CsCd2Zn2Sb3 [P63/mmc] / r²SCAN+rVV10 / bulk modulus K: 35 GPa
TiO2 (titanium(IV) oxide) [I4/mmm, no. 139] / HSE06 hybrid DFT / calculated band gap Eg: 3.12 eV [observed: TiO2 (phase not stated): band gap = 3.2 eV]